Calculated properties

Calculations on triethylaluminium adsorbed on a full inhibitor layer of butanethiol (bound by BuSH → C4H9S* + ½ H2; 6.1 per nm²) on clean (111) surface of copper (supercell area of 1.48 nm²) with r2SCAN+rVV10 yield a closest approach of the molecule's Al to any inhibitor H atom of 2.32 Å, an elevation of the precursor's Al above the highest non-hydrogen atom of the undisturbed layer of 3.1 Å and a net charge of the adsorbed molecule by Bader charge analysis of 0.00 e.
With r2SCAN+rVV10, we obtain for triethylaluminium adsorbed on a full inhibitor layer of butanethiol (bound by BuSH → C4H9S* + ½ H2; 6.1 per nm²), less one molecule per cell, on clean (110) surface of tungsten (supercell area of 1.48 nm²) (remark: the reference layer relaxed to a lower form) a closest approach of the molecule's Al to any inhibitor H atom of 2.45 Å, an elevation of the precursor's Al above the highest non-hydrogen atom of the undisturbed layer of 2.2 Å and a net charge of the adsorbed molecule by Bader charge analysis of 0.01 e.